First-principles data

We ran PBEsol on the band of the N-H stretch of hydrogen-bonded NH bonded to two Si (one mode per cell) at the reacting site after the step N-H* + SiMe3Cl → N-SiMe3* + HCl on β-Si3N4(0001) with 6.0 NH2 and 6.0 NH per nm² (1.5 nm² cell) (remark: the product may have lower forms) and found that its average length of the stretching bonds is 1.045 Å.
When the band of the antisymmetric Mo-F stretch of F bonded to Mo (the lower in wavenumber of 2 such; 2 modes per cell) at the reacting site after the step O-MoF5* + H2O → O-MoF4(OH)* + HF (earlier: MoF6 binds at O-H and loses F as HF) on hydroxylated α-Al2O3(0001), with 15.3 bridging OH per nm² (1.4 nm² cell) is calculated with PBEsol (remark: the product may have lower forms), the average length of the stretching bonds is 1.894 Å.
When the band of the O-H stretch of hydrogen-bonded OH bonded to Hf and Si (one mode per cell) at the reacting site before the step O-HfCl3* + N2H4 → O-HfCl2(NHNH2)* + HCl (earlier: HfCl4 binds at O-H and loses Cl as HCl) on hydroxylated α-cristobalite SiO$_{2}$(101) (single silanols, 4.9 OH/nm²) (lateral cell size 1.6 nm²) is calculated with PBEsol, the average length of the stretching bonds is 0.998 Å.
We ran r²SCAN+rVV10 on the band of the Si-O stretch of OH bonded to Si (mixed with the motion of the slab's own bonds; bend of OH bonded to Si; the higher in wavenumber of 2 such; one mode per cell) at the reacting site after the step H2O(g) → OH* + H* (at the two atoms of one dimer (bare Si and bare Si)) on bare Si(001)-2×1 (lateral cell size 2.4 nm²) (remark: the product may have lower forms) and found that its average length of the stretching bonds is 1.656 Å, its bond-projected interatomic force constant in Cartesian coordinates is 24.7 eV/Å² and its contribution of the assigned motion to the band is 43 %.